Calculated properties

When HfSSe (P-3m1) (P-3m1 order with 38% unlike pairs) is calculated with optB88-vdW, the V/N is 23.6 Å³ per atom.
When Na2PbSnO4 (P-6m2) (at 2.5 GPa) is calculated with PBE, the computed bandgap energy is 0.00 eV.